DFT results

Q: What does r²SCAN give for La4NiRh (P21/m)?
A: The ħω_p (intraband, unscreened) is 3.11 eV, the minimum unscreened ħω_p over polarizations is 2.66 eV, the first (lowest) plasmon energy is 10.76 eV, the negative of the ratio of the real to the imaginary part of the permittivity at 633 nm is 0.29, the fraction of incident sunlight absorbed by an opaque specimen is 38 % and the daylight transmission at 10 nm thickness is 27 %.

Task: estimate the r²SCAN result for SrPbTeO6 (P-31c).
Answer: m_h (∥ ab) 7.7 m_e and hole effective mass along the c axis 5.2 m_e

Q: What does r²SCAN give for La2Ru2Si2B (C2/m)?
A: The N(E_F) is 0.44 per eV per atom.

Task: estimate the r²SCAN result for Na2BeSe2 (Ibam).
Answer: V/N 21.1 Å3/atom